Calculated properties

[r²SCAN] LuGa3O6 in P21/c: formation energy = -2.48 eV atom⁻¹
[r²SCAN] Fe3SiW2 in P63/mmc: magnetic moment = 1.22 μB/atom
[r²SCAN] Hf5MnSn3 in P63/mcm: formation energy = -0.32 eV atom⁻¹
[r2SCAN+rVV10] HfSe in Pnma: magnetic moment = 0.00 μB/atom
[r²SCAN] NiGe6 in R-3m: formation energy = -0.01 eV atom⁻¹
[r2SCAN+rVV10] NaCl-type silver iodide: relative total energy of the zincblende (ZB) structure = 10 meV/atom
[r²SCAN] As2BeCaMn in P3m1: calculated electronic band gap = 0.97 eV
[r²SCAN] Co2FeNi in P-3m1: site magnetic moment (max.) = 3.01 μB, μ_0M_s = 1.92 T, magnitude of the spin polarisation P at the Fermi energy = 66 %, energetic preference for ferromagnetism over the lowest-lying alternative ordering = 22 meV per magnetic atom